Simulation summary

Calculations on the (S_O–Ca_Hf) defect complex in monoclinic HfO2 (in its lowest form at each charge) with HSE06 (remark: not checked against measurements) yield a lowest principal value of the elastic dipole tensor for q = -2, E_F = E_VBM (positive = expansive) of 2.7 eV, a middle eigenvalue of the elastic dipole tensor, charge state -2, E_F at the valence band maximum (positive for lattice expansion) of 21.0 eV and a largest principal value of the elastic dipole tensor in charge state -2 with the Fermi level at the VBM (positive for lattice expansion) of 33.4 eV.

With LAK on r²SCAN geometries, we obtain for an O atom (bonded to 2 In and 1 Ga; 3.96 Å from the defect) at an O vacancy (charge 0; the missing O was bonded to 3 Ga; nearest metals Ga at 1.4 Å, Ga at 1.9 Å, Ga at 2.3 Å, In at 3.4 Å and Ga at 3.7 Å) in non-crystalline In-Ga oxide of metal composition In:Ga = 1:1 (remark: such values missed their lab check; a learned potential made the glass) a ¹⁷O quadrupole coupling constant (C_Q) of 5.84 MHz.

With HSE06-D3(BJ)//r²SCAN+rVV10 with a CCSD(T) cluster correction, we obtain for the etch step (*NH)Si(CH3)3 + HCl(g) → *NH2 + SiCl(CH3)3(g) (HCl breaking the last Si-N back bond) on single-silanol-terminated (101) surface of α-cristobalite SiO2 with a hydroxyl density of 4.9 nm⁻² (1.63 nm² cell) (remark: not checked against measurements; a proton is already shared or passed in the adsorbed state) an energy of adsorption before reaction (negative = favourable) of -0.76 eV.

With ωB97M-V with measured sublimation enthalpies, we obtain for the reaction Al(CH3CH(CH2)CH3)3(g) + 1/3 [CuCl]3(g) → Cu(s) + Al(CH3CH(CH2)CH3)2Cl(g) + CH3C(CH2)CH3(g) + 1/2 H2(g) (remark: this method missed its lab check) a heat of reaction at 298 K (ΔH) of -0.59 eV.

Calculations on Au_Y in rhombohedral YOF with DD-RSH-CAM yield an emission linewidth at 300 K for hole capture by the -2 charge state of 0.75 eV.

Calculations on the reaction C(CH3)3* → H* + CH2C(CH3)2(g) (β-hydride elimination; the group's β H atom goes to a surface Sb atom that is bonded to its site) at two bonded surface atoms (Ga-C(CH3)3 and bare Sb) on otherwise clean GaSb(110) surface (1.58 nm² cell) with rev-vdW-DF2//r²SCAN+rVV10 (remark: not checked against measurements) yield a net reaction energy to the desorbed, separated products of 1.28 eV, a reaction energy, final state = products on the surface before desorption of 1.34 eV and a desorption energy of the volatile product of -0.06 eV.

With r²SCAN on HSE06 geometries, we obtain for F on O's site next to Sc on Hf's site in HfZrO4 (Pc) (polar orthorhombic phase, Hf and Zr in alternate (001) planes, charge -1, spin 1/2, on the O site with 2 Hf and 1 Zr at a mean 2.11 Å, about C1 symmetry, nucleus: Zr with 7 O at 2.02 to 2.30 Å, 3.52 Å from the atom with the most spin) (remark: hardly checked against measurements for such a metal; much of the isotropic part may be the PAW potential's error; the isotropic part is numerically unsure by about 3 MHz; the orbital term is left out, and may be large; the isotropic part lacks core polarization; in a test radical the isotropic part was over 25% off the all-electron value) an isotropic component of the ⁹¹Zr hyperfine tensor of -6.00 MHz.

Calculations on an Al vacancy near the interface of pseudomorphic Al0.25Ga0.75N on GaN(0001) (6.1 Å into the Al0.25Ga0.75N from interface 2, the N face, (000-1), of GaN against Al0.25Ga0.75N, at a site bonded to 4 N) with HSE06 (remark: one site in one model; the defect moves or rebonds away from this site) yield a net spin magnetic moment in charge state +4 of 1 μ_B, a shortest N···N separation across the vacancy, charge state +4 of 1.26 angstrom and a largest atomic Hirshfeld spin population, on N, charge state +4 of 0.76 μ_B.

Calculations on the reaction B(C2H5)3(g) + H* → B(C2H5)2* + C2H6(g) (exchange with a surface group; the molecule's C atom bonds to the surface group's H atom, and the rest of the molecule stays on the surface) at a surface N atom on GaN(000-1) surface with hydrogen adatoms (H on three top atoms in four, 1.05 nm² cell) with ωB97M-V//r²SCAN+rVV10 (remark: not checked against measurements) yield an E_a from the adsorbed state of 2.35 eV, a transition-state energy relative to the separated reactants of 1.63 eV, an E_b,rev referenced to the adsorbed products of 3.04 eV and an overall barrier height, largest energy difference between any state and a later, higher one, counting desorption of 2.35 eV.

Calculations on the gas-phase dissociation ScEt2(NH2) → ScEt(NH2) + C2H5 with PBE0-D3(BJ)//ωB97X-D3(BJ) (remark: not checked against measurements) yield an energy required to break the bond at T = 0 K of 2.74 eV.

With ωB97X-D3(BJ), we obtain for the reactant-side complex (gas-phase ligand exchange, SiHCl(CH3)2 + BH3 → SiH2ClCH3 + BH2CH3) (singlet) a r_Si–C (bond cleaved in the reaction) of 1.85 angstrom, a Mayer bond order for the silicon–carbon bond that undergoes cleavage in the reaction of 1.18, a r_B–H (bond cleaved in the reaction) of 1.23 angstrom, a Mayer bond order for the boron–hydrogen bond that undergoes cleavage in the reaction of 0.65, a Si-H bond distance (bond that forms during the reaction) of 1.90 angstrom and a Mayer bond order of the Si–H bond formed in the reaction of 0.28.

With RPBE on r²SCAN geometries, we obtain for Ge_i in Ti5Si3 (No. 193) (remark: not checked against measurements; it pushes an atom of Si off its site) a solution energy of Ge relative to bulk Ge of -0.08 eV.

Calculations on the (Si_B–C_N) defect complex in BN (No. 216) (in its lowest form at each charge) with HSE06 (remark: not checked against measurements) yield a change in defect formation energy at -1.5% volumetric strain under hydrostatic deformation, charge state +1, Fermi level at the VBM of 319 meV.

Calculations on an O atom (bonded to 4 In; to 3 In without the defect; 2.54 Å from the defect) at interstitial H (charge -1; as H on metal; nearest metals In at 1.8 Å, In at 2.0 Å, Ga at 2.9 Å, In at 3.1 Å and In at 3.3 Å) in non-crystalline In-Ga oxide of metal composition In:Ga = 3:1 with r²SCAN (remark: such values missed their lab check; a learned potential made the glass; usually not the lowest form at this charge; the sign means little, as η is near 1) yield a ¹⁷O quadrupole coupling constant (C_Q) of -1.07 MHz and a quadrupolar asymmetry parameter η_Q of 0.90.

With r²SCAN on r²SCAN+rVV10 geometries, we obtain for a C atom (in C3H8AlO2; bonded to H, O and 2 C) of the adsorbed product of the step O-AlMe(OiPr)* + H2O → O-Al(OH)(OiPr)* + CH4 (earlier: AlMe2(OiPr) monomer binds at O-H and loses Me as CH4) on hydroxylated hexagonal La2O3(0001), with 10.0 OH per nm² (coverage 0.83 per nm²) (remark: one of several forms of this termination; the surface is metastable, as it has a lower form; the product may have lower forms) a Bader charge on C in the ground state of 0.61 e.

Calculations on gaseous In(iPr)2 (name: diisopropylindium) with binary-encounter-Bethe (BEB) theory on Hartree-Fock orbitals with an ωB97M-V threshold (remark: this method missed its lab check) yield a maximum total electron-impact ionization cross section of 21.1 Å².

With TASK on r²SCAN geometries, we obtain for InAlP2 (P-4m2) with Se on 1.56% of the P sites (3.4×10²⁰ cm⁻³) (ordered alloy, periodic array of neutral dopants, at the undoped r2SCAN lattice, no spin-orbit coupling) (remark: not checked against measurements; the sampled k-points may miss some valleys) an electron Fermi energy referenced to the conduction band edge of 0.038 eV.

Calculations on an ordered monolayer of the thiol C10H5F17S (R-SH → RS* + H*, R = 1H,1H,2H,2H-perfluorodecyl, H* on a surface anion) on pristine AlN(10-10) (2.59 molecules per nm², 2 per cell) with BEEF-vdW on rev-vdW-DF2 geometries (remark: this kind of calculation missed its lab check; such changes were mostly too negative; a packing with broken molecules is lower, so the layer may not last) yield a work function shift relative to the uncoated surface, from the vacuum potential step in the absence of band bending of 0.04 eV.

With r²SCAN ΔSCF on r²SCAN+rVV10 geometries, we obtain for a Si atom (bonded to H and 3 C) of intact adsorbed SiHMe3 on bare anatase TiO2(101) (coverage 0.86 per nm²) (remark: not checked against measurements) a core-level Si 2p3/2 binding-energy shift (relative to Si bonded to H and 3 C in gaseous SiHMe3) of -0.13 eV, an initial-state part of the Si 2p3/2 shift (relative to Si bonded to H and 3 C in gaseous SiHMe3) of 1.08 eV and a final-state (screening) part of the Si 2p3/2 shift (relative to Si bonded to H and 3 C in gaseous SiHMe3) of -1.21 eV.

Calculations on the reaction SiH3N(CH3)2* → N(CH3)2* + SiH3* on Si-terminated PtSi(011) (axes b < a < c) precovered with 3.8 CH2CHCH2 per nm² (1.58 nm² cell) with rev-vdW-DF2 (remark: this method missed its lab check on clean surfaces' barriers) yield an activation barrier relative to the adsorbed reactant of 0.36 eV.

With LAK with a full core hole on r²SCAN geometries, we obtain for an O atom (neighbours Ga at 1.88 Å (which has 4 O), Ga at 2.01 Å (5 O), In at 2.16 Å (5 O), In at 2.45 Å (5 O); 1.63 Å from the defect) at an O vacancy (charge +2; the missing O was bonded to 2 In and 1 Ga; nearest metals In at 2.1 Å, Ga at 2.2 Å, In at 2.5 Å, In at 2.9 Å and In at 3.1 Å) in non-crystalline In-Ga oxide of metal composition In:Ga = 1:2 (1 eV broadening, energy scale calibrated to ZnO's measured peak) (remark: not checked against measurements; a learned potential made the glass; includes a lasting rearrangement of the glass) an O K-edge peak absorption cross section (single peak) of 1.28 Mb.

With RPBE on r²SCAN geometries, we obtain for interstitially incorporated Bi in amorphous WSi2 (relaxed from the largest voids, mean over sites) (remark: not checked against measurements; a learned potential made the glass) a solution energy relative to bulk Bi of 2.50 eV.

With optB86b-vdW, we obtain for a bilayer of GaSe-type In2SSe (S-In-In-Se from the bottom) on InSe in AbbA BaaB stacking (sites lettered from the bottom, anions in capitals, strained to a common lattice) (remark: not checked against measurements) an energy of the valence band top measured from the vacuum level above of -5.826 eV and a conduction-band minimum (CBM) measured from the upper-surface vacuum level of -4.729 eV.

With harmonic transition-state theory on rev-vdW-DF2, we obtain for the reaction SiH4* → SiH3* + H* on Si-terminated tetragonal MoSi2(112) precovered with 4.0 PF3 per nm² (1.24 nm² cell) (remark: this method missed its lab check on clean surfaces' barriers; the surface itself rearranges; the layer rearranges into a lower form than its reference; an adsorbed state may be short-lived; the layer has a lower arrangement that the search missed; counts from the reactant's rearranged layer; the top may be too high, as its layer is in a higher form than the reactant's; the search may have missed a lower arrangement of the layer) a log10 k_f(200 °C) in s⁻¹ of 3.2, a log10 k_f(300 °C) in s⁻¹ of 4.7 and a log10 k_f(400 °C) in s⁻¹ of 5.8.

Calculations on Al_4 cluster on β-Si3N4(10-10) with 4.5 NH2 and 4.5 NH groups per nm² (lowest form found, unreacted with the surface) with rev-vdW-DF2 (remark: the same calculation in r2SCAN+rVV10 missed its lab check; may include a change of the surface itself; an atom lies within the surface) yield an E_detach (one atom to an isolated adatom) of 1.59 eV.

With DD-PBE0 on HSE06 geometries, we obtain for the (Mg_Si–Mg_Si) defect complex in 4H-SiC (4H polytype, charge +1, spin 5/2, on the hexagonal site of Si and the quasi-cubic site of Si, about Cs symmetry, nucleus: C with 3 Si at 1.84 to 1.86 Å and 1 Mg at 2.11 Å, 3.46 Å from the atom with the most spin, mean of 2 alike) a ¹³C isotropic hyperfine parameter a_iso of 6.39 MHz, a ¹³C anisotropic hyperfine parameter b (A∥ = a + 2b) of 8.09 MHz and a net unpaired spin inside the atomic Voronoi polyhedron of 0.432 electrons.

With r²SCAN, we obtain for wurtzite GaN with 25% Be and 25% Ge on the cation sublattice (stress-free, one quasi-random Ga24Be12Ge12N48 cell) (remark: not checked against measurements) an open-circuit LA velocity along c, v_L^D of 8.57 km/s.

With r²SCAN+rVV10//rev-vdW-DF2, we obtain for the reaction SiCl4* → SiCl3* + Cl* on Si-terminated NiSi2(111) precovered with 5.2 Cl per nm² (1.15 nm² cell) (remark: the same calculation in rev-vdW-DF2 missed its lab check on clean surfaces' barriers) an activation barrier relative to the adsorbed reactant of 1.41 eV, an activation barrier for the back reaction starting from separately adsorbed products of 1.72 eV and a transition-state energy referenced to the vapor-phase reactant of 0.90 eV.

With r²SCAN, we obtain for an O atom (bonded to 1 In, 1 Ga and 1 Zn; 2.44 Å from the defect) at an O vacancy with one H 2.1 Å away (charge -1; as H on metal; the missing O was bonded to 2 Ga and 1 Zn; the metals nearest to the vacant site are Ga at 1.4 Å, Ga at 1.4 Å, Zn at 2.1 Å, In at 3.1 Å and Zn at 3.1 Å) in non-crystalline In–Ga–Zn oxide with [In]:[Ga]:[Zn] = 1:1:2 (remark: such values missed their lab check; a learned potential made the glass; metals trap two of the electrons, and in HSE06 such forms are almost never as stable as charge +1) a ¹⁷O quadrupole coupling constant (C_Q) of 5.19 MHz and a quadrupolar asymmetry parameter η_Q of 0.51.

Calculations on the reaction O-H* + O-AlMe(OiPr)* → (O)2Al(OiPr)* + CH4 (later ligand exchange; following O-H* + AlMe2(OiPr) → O-AlMe(OiPr)* + CH4; the grafted Al is bonded to one O and one OH of the surface) on OH-functionalized Si(100)-(2×1) with one OH/H pair on each dimer, identically oriented throughout the row (1.18 nm² cell) with r²SCAN+rVV10 yield a difference in surface-normal dipole per cell, reacted surface without any gaseous product minus the step's starting surface (positive towards the vacuum) of 0.39 e Å.

With r²SCAN ΔSCF on r²SCAN+rVV10 geometries, we obtain for a Cl atom (in ClF; bonded to F, and to O of the surface) of reacted ClF3 (split into ClF2 (on In and O) and F (on In)) on pristine bixbyite-type In2O3(111) (coverage 0.56 per nm²) (remark: not checked against measurements; other products may be lower; less sure, as electrons probably drifted into a level that the hole pulls down) a Cl 2p3/2 core-level shift with respect to Cl bound to 3 F atoms in gaseous ClF3 of -3.82 eV and a final-state relaxation contribution to the Cl 2p3/2 chemical shift from chlorine bonded to 3 fluorine atoms in the free ClF3 molecule of -2.56 eV.

Calculations on an In atom (neighbours O at 2.06, 2.15 and 2.21 Å; nearest metal In at 3.29 Å; 2.86 Å from the defect) with the most spin in its sphere at an O vacancy holding one H (charge 0; as H on metal; the missing O was bonded to 2 In and 1 Ga; nearest metals Ga at 1.9 Å, In at 2.3 Å, In at 2.4 Å, In at 2.9 Å and Ga at 3.2 Å) in amorphous InGaZnO4 of low density (5.24 g/cm³) with r²SCAN (remark: not checked against measurements; a learned potential made the glass; this method's Ga and In couplings were 30 to 70% too small in two measured radicals; the isotropic part lacks core polarization; this form is never the stable one in HSE06) yield a ¹¹⁵In isotropic hyperfine coupling constant of 6609 MHz, a ¹¹⁵In hyperfine coupling tensor principal component (smallest in magnitude) of 6554 MHz, a ¹¹⁵In hyperfine interaction along the principal axis of second-strongest coupling of 6562 MHz and a largest-magnitude principal value of the ¹¹⁵In hyperfine tensor of 6711 MHz.